A Ga atom (neighbours O at 1.86, 1.86, 2.10 and 2.12 Å; H at 1.61 Å; nearest metal Zn at 3.09 Å; 1.5 Å from the defect) at an O vacancy holding one H (charge +1; as H on metal; the missing O was bonded to 1 In and 2 Ga; nearest metals Ga at 1.5 Å, Ga at 2.0 Å, In at 2.5 Å, In at 3.2 Å and Ga at 3.6 Å) in amorphous InGaZnO<sub>4</sub> generated with a cooling rate of 3 K/ps was studied in HSE06 on r2SCAN geometries (remark: such values missed their lab check; a learned potential made the glass; includes a lasting rearrangement of the glass), where its ⁷¹Ga C_Q equals 19.3 MHz and its EFG asymmetry parameter η equals 0.45.